DFT results

Formula & Space group & Case & Method & Result \\
\hline
LiZn2GeO3N & Pmn21 & - & r²SCAN & effective mass of electrons 0.31 m_e \\
V3MoN4 & P6_3/mmc & - & r²SCAN & enthalpy of formation -1.11 eV atom⁻¹ \\
Cu13Al2SnS16 & Pmm2 & - & r2SCAN, from the optical spectrum & plasma frequency of the conduction electrons 2.35 eV \\
LuAgZn2Te4 & R3m & (11-20) surface plane & r2SCAN+rVV10 & surface energy 0.52 J/m2 \\